## WTaS3Se, neutral vacant sulfur site (Va(S)) (site 2 of 3) in a sheet, periodic cell with 36 atoms
DFT-r2SCAN results
vertical height h between the lowest and highest atoms: 3.344 Å
mean outward displacement of first-shell atoms from the defect site: -0.069 Å
maximum displacement of a host atom from its unrelaxed position: 0.180 Å

## W2Mo3Se10 (space group Cm), sheet, 1 layer
r2SCAN-L results
remark: doubtful: it includes the strain energy of another functional's geometry
formation energy: -0.65 eV atom⁻¹

## tetragonal Ir3Zr2Mg (space group #123), platinum-for-iridium substitution (Pt(Ir)) (next to 6 Ir, 4 Mg and 4 Zr), substituted fraction x = 1/12
TM results
remark: doubtful: it includes the strain energy of another functional's geometry
substitutional energy: -0.27 eV

## stannite CdCu2GeS4, silicon-for-germanium substitution (Si(Ge)), substituted fraction x = 1/4
DFT-PBEsol results
substitutional energy: -0.85 eV

## tetragonal Cu2LuSi2 (space group #139), (100) slab, 3.9 Å thick film
DFT-HSE06 results
calculated band gap: 0.00 eV
observed: bulk Cu2LuSi2 (I4/mmm): band gap 0 eV (a metal, no gap)

## Ta3V2C5 (space group C2/m), Ge substituting for C (next to 3 Ta and 3 V), 1 in 15
DFT-HSE06 results
average DOS within approximately ±0.4 eV of the Fermi level: 0.232 states/eV per atom

## tetragonal AlZnZr2 (space group #139)
DFT-r2SCAN results
average DOS within approximately ±0.4 eV of the Fermi level: 0.693 states/eV per atom

## rhombohedral WCa3O6 (space group #148)
DFT-r2SCAN results
unit-cell parameter a: 9.358 Å
unit-cell edge length c: 10.97 Å

## monoclinic AlIn6Sb7 (space group #8), tin-for-indium substitution (Sn(In)) (site 4 of 6), substituted fraction x = 1/18
DFT-PBEsol results
remark: doubtful
substitutional energy: 0.64 eV

## monoclinic In4Sr3Ge2 (space group #12), (110) slab, 4.3 Å thick film
DFT-r2SCAN results
electron work function: 3.00 eV

## tetragonal Bi2RhCa (space group #129)
DFT-HSE06 results
calculated band gap: 0.00 eV

## triclinic MoWTi2C3 (space group #1), chromium-for-titanium substitution (Cr(Ti)) (site 2 of 2), substituted fraction x = 1/8
DFT-r2SCAN results
average DOS within approximately ±0.4 eV of the Fermi level: 0.366 states/eV per atom

## monoclinic Ni5Ir2Mn2 (space group #12)
MACE-MPA-0 (machine-learned potential) results
elastic-constant Debye temperature T_D: 410.9 K

## cubic Cr4TaTi (space group #216), niobium-for-titanium substitution (Nb(Ti)), substituted fraction x = 1/4
r2SCAN+rVV10 results
substitutional energy: 0.30 eV

## tetragonal AgPd2Mg (space group #123), neutral silver-on-magnesium antisite (Ag(Mg)), supercell size: 32 atoms, reference: pure elements
DFT-HSE06 results
remark: doubtful: it includes the strain energy of another functional's geometry
E_f: 1.79 eV

## orthorhombic Ga2In3As3Sb2 (space group #44), (100) slab, 4.3 Å thick film
DFT-HSE06 results
calculated minimum direct energy gap: 1.305 eV

## tetragonal AgCoZr4 (space group #123)
DFT-r2SCAN results
unit-cell parameter a: 3.227 Å
unit-cell edge length c: 11.51 Å

## tetragonal ZnPtRhTi (space group #119), (100) slab, 8.0 Å thick film
DFT-PBEsol results
electron work function: 4.67 eV

## hexagonal CuAuZr (space group #187), (11-20) slab, 11.2 Å thick film
DFT-r2SCAN results
electron work function: 4.29 eV

## KClF2 (space group R-3m), Se substituting for Cl, 1 in 8
AM05 results
net μ_spin per cell: 1 μ_B
largest single-site spin moment (m_max): 0.804 μ_B

## monoclinic Ge3Sb2Se3Te3 (space group #8), copper-for-germanium substitution (Cu(Ge)) (site 2 of 3), substituted fraction x = 1/9
r2SCAN+rVV10 results
unit-cell parameter a: 7.015 Å
b lattice parameter: 4.048 Å
unit-cell edge length c: 20.88 Å
average nearest-neighbor distance at the 3-coordinate dopant site: 2.406 Å
relative change in mean atomic volume: -1.051 %

## orthorhombic AlGa2Au3 (space group #59), (001) slab, 15.7 Å thick film
r2SCAN+SOC results
electron work function: 4.22 eV

## monoclinic RbC3O3 (space group #12), neutral helium at an interstitial site (He(i)), periodic cell with 28 atoms
DFT-r2SCAN results
50th-percentile optical transition energy: 1.739 eV

## KNaCdSnS4 (space group C2)
DFT-PBEsol results
remark: doubtful: it relaxed to a cell whose proportions differ from the given one's by over 8%
50th-percentile optical transition energy: 5.569 eV

## monoclinic Zr2Hf6C4N (space group #12)
BEEF-vdW results
remark: doubtful: it includes the strain energy of another functional's geometry
excess enthalpy over a mechanical mixture of R-3m Hf8C4N and R-3m Zr8C4N: -0.142 meV per atom

## monoclinic In2AuPd8 (space group #12), (001) slab, 12.1 Å thick film
SG4 results
average DOS within approximately ±0.2 eV of the Fermi level: 0.679 states/eV per atom

## monoclinic MgGe2I6 (space group #12), two-dimensional (2D) nanosheet, 1 layer thick
MS0 results
calculated minimum direct energy gap: 2.656 eV

## RuIrO4 (space group I41md), (110) surface, 6.7 Å film
PBEsol+DMFT results
calculated band gap: 0.00 eV

## Fe3Ir (space group R-3m)
DFT-PBEsol results
formation energy: 0.06 eV atom⁻¹

## triclinic V4Ag2O11 (space group #2), zirconium-for-vanadium substitution (Zr(V)) (site 2 of 2), substituted fraction x = 1/8
DD-r2SCANH results
net μ_spin per cell: 1 μ_B
largest single-site spin moment (m_max): 0.514 μ_B

## tetragonal Pd2YSi2 (space group #139), (100) slab, 8.2 Å thick film
DFT-PBEsol results
electron work function: 4.35 eV

## cubic Cd4Se3S (space group #215)
DFT-PBEsol results
average volume per atom: 27.3 A^3/atom